Calculated properties

DFT-LDA predicts that a Ca substitutional on Cu in SrCu$_{2}$O$_{3}$ [Cmmm] (substituted fraction x = 1/12) has a near-Fermi-level density of states (DOS, window half-width ≈ 0.4 eV) of 0.312 states/eV per atom. HISS predicts that Ge substituting for B in a sheet of AgBSe2 (1 in 8) has a calculated width of the largest electronic gap close to E$_{F}$ of 1.082 eV, a calculated energy separation between the highest filled and lowest empty states of 1.073 eV, a net spin magnetic moment per cell of 1 μ_B and a largest atomic spin magnetic moment of 0.156 μ_B. DFT (PBEsol) predicts that Ta$_{3}$TiMo$_{2}$Pt$_{2}$ [I4mm] (remark: doubtful: the cell and its end members may not have kept one structure) has an energy relative to the composition-weighted average of Ti$_{2}$MoPt and Ta$_{2}$MoPt in their P4/mmm forms of -13.79 meV atom⁻¹. GAM gives MgHfN$_{2}$ [R$\bar{3}$m] a calculated lowest direct bandgap of 2.342 eV.